Calculated properties

electron-impact ion-pair formation from gas-phase SeHCl giving SeCl⁺ and H⁻ by r²SCAN-D4//ωB97X-D3(BJ) (remark: not checked against measurements) => thermodynamic threshold (T = 0 K) 11.50 eV
gas-phase dissociative ionization e⁻ + GaMe(nBu) → Ga(nBu) + CH3⁺ + 2 e⁻ by ωB97M-V//ωB97X-D3(BJ) (remark: not checked against measurements) => thermodynamic threshold (T = 0 K) 11.17 eV